- 4H-silicon carbide (P6$_{3}$mc, #186), Ti substituting for Si paired with Cl substituting for C (TiSi–ClC), 4H polytype, charge -1, spin 1, on the quasi-cubic site of C and the quasi-cubic site of Si, about Cs symmetry, nucleus: C with 3 Si at 1.81 to 1.82 Å and 1 Ti at 2.05 Å, 2.05 Å from the atom with the most spin, mean of 3 alike: r²SCAN on HSE06 geometries (remark: in a test radical the isotropic part was over 25% off the all-electron value) isotropic HFCC for ¹³C -4.84 MHz, dipolar part of the ¹³C hyperfine interaction, (A∥ − A$_{iso}$)/2 1.45 MHz